We ran DFT (r2SCAN) on Si3Ge (P-4m2) with C on 1.04% of the Si sites (3.8×10²⁰ cm⁻³) (ordered alloy, periodic array of neutral dopants, site beside 4 Si, at the undoped r2SCAN lattice, a competing form, moved to the site beside 2 Si and 2 Ge, site symmetry mm2) (remark: not checked against measurements) and found that its total energy relative to the favored structure with -42m site symmetry is 0.26 eV, its mean bond distance between the carbon atom and its first neighbours is 2.070 angstrom, its smallest first-neighbour distance around carbon is 2.007 angstrom, its length of the longest bond between carbon and its nearest neighbours is 2.133 angstrom and its displacement of the C atom from its ideal lattice site is 0.04 angstrom.